Simulation summary

ReB2-type RuB2, uniaxial strain ∥ [0001]: +2%, transverse dimensions constant by PBEsol -> strain energy 9.088 meV atom⁻¹, uniaxial stress (tension positive) 16.20 GPa
ordered ZnS0.8Te0.2 [P3m1], -2% uniaxial strain parallel to [1-100] by PBEsol -> strain energy 2.268 meV atom⁻¹, uniaxial stress (tension positive) -1.702 GPa